First-principles data

According to r²SCAN, K3Tl2AcO6 [C2/m] has a closest Tl–O contact distance of 2.29 Å, a closest Ac–O contact distance of 2.50 Å and a closest K–O contact distance of 2.60 Å.